Mn2SnF6 in P-31m, (11-20) surface, 11.1 Å film
functional: HSE03
calculated electronic band gap: 4.2 eV

LiVSi2O6 in C2/c, (110) surface, 12.5 Å film
functional: DFT (PBEsol)
calculated electronic band gap: 0.0 eV

Zr5Ag in No. 123
functional: v2-sregTM
calculated electronic band gap: 0.0 eV

Bi2SbTe in No. 166, (11-20) slab, 11.5 Å thick
functional: rev-vdW-DF2
calculated electronic band gap: 0.0 eV

BaPt2Sb2 in C2/m, (110) surface, 14.3 Å film
functional: r2SCAN+rVV10+SOC
calculated electronic band gap: 0.0 eV
experiment: bulk BaPt2Sb2 (monoclinic variant of CaBe2Ge2 type, C2/m): band gap 0 eV (a metal, no gap)

YMnAu4, (110) film, about 8 Å thick
functional: PBEsol+DMFT
calculated electronic band gap: 0.0 eV

SrMg2As2 in No. 164, (11-20) slab, 13.2 Å thick
functional: HISS
calculated electronic band gap: 2.2 eV

Ti3W in No. 63, (001) slab, 4.4 Å thick
functional: HSE06 hybrid DFT
calculated electronic band gap: 0.0 eV

Cu2Al, (001) thin film, ~8 Å slab cut parallel to the {0001} planes of the hexagonal parent structure
functional: DFT (PBEsol)
calculated electronic band gap: 0.0 eV

FrCdI3 in No. 12, (001) slab, 12.2 Å thick
functional: HISS+SOC
calculated electronic band gap: 4.1 eV

PbSn2Te3 in No. 71, (100) slab, 9.0 Å thick
functional: HSEsol+SOC
calculated electronic band gap: 0.7 eV

Ca4Ag3PdZn2 in No. 5
functional: optB88-vdW
calculated electronic band gap: 0.0 eV

PbZrO3 in No. 14
functional: HSE06 hybrid DFT
calculated electronic band gap: 4.0 eV

ReB2-type WB2 in P63/mmc, (10-10) surface, 5.0 Å film
functional: DFT-LDA
calculated electronic band gap: 0.0 eV

SiSSe in P21/c, sheet, 3 layers
functional: HSE06+D3
remark: doubtful: the cell may not be fully relaxed
calculated electronic band gap: 3.9 eV

MgZnTe2 in No. 122, (110) slab, 20.0 Å thick
functional: PBEsol+D3(BJ)
calculated electronic band gap: 1.9 eV